DFT-PBEsol run on Co3Ru (P63/mmc), (0001) surface, 6.0 Å film (remark: doubtful) finished: density of states within about 0.2 eV of the Fermi level = 1.731 states/eV per atom